First-principles data

Formula; Symmetry; System; Theory; D(E) averaged from about 0.4 eV below to about 0.4 eV above EF [states/eV per atom]
Ti4N5; I4/m; W substituting for Ti, 1 in 16; r2SCAN+SOC; 0.258
orthorhombic ZrTiTa2Si8; Pmm2; Hf_Ta (site 2 of 2), 1 of 8 replaced; GGA-PBEsol; 0.396